First-principles data

At the r²SCAN+rVV10//rev-vdW-DF2 level, the reaction cyclo[C(CCH2)CCHCHCH]* → cyclo[C(C)CCHCHCH]* + CH2* on Ni/Si-terminated NiSi(111) (remark: the same calculation in rev-vdW-DF2 missed its lab check; the barrier may be too low, as DFT didn't follow the whole path) shows an activation barrier relative to the adsorbed reactant of 1.62 eV.